Simulation summary

Formula	Case	Functional	Remark	Energy of reaction between isolated reactants and isolated products [eV]	ΔE_rxn from the separated reactants to the adsorbed products, prior to desorption [eV]	Energy of desorption of the gaseous product [eV]
hydroxylated (110) face of rutile SnO₂ with 4.7 terminal OH and 4.7 bridging OH per nm²	reaction O-H* + In(NMe2)3 → O-In(NMe2)2* + HNMe2 (first ligand exchange), surface supercell of 1.29 nm²	HSE06-D3(BJ)//r²SCAN+rVV10	not checked against measurements; sensitive to the slab's thickness	-1.34	-2.73	1.39